Calculated properties

Task: estimate the rev-vdW-DF2 result for Ru(Me-amd)2(CO)2 adsorbed on Ru(10-15) (Me-amd: N,N'-dimethylacetamidinate) (remark: some starts fell apart, so it may be short-lived).
Answer: largest C-C bond length inside the adsorbate 1.51 Å, largest Ru-C bond length inside the adsorbate 1.95 Å and largest C-O bond length inside the adsorbate 1.25 Å

Task: estimate the rev-vdW-DF2 result for Ti(CH3NCH2)(N(CH3)2)2Cp adsorbed on Si-terminated TiSi(210) (axes b < c < a) (remark: some starts fell apart, so it may be short-lived).
Answer: largest C-C bond length inside the adsorbate 1.42 Å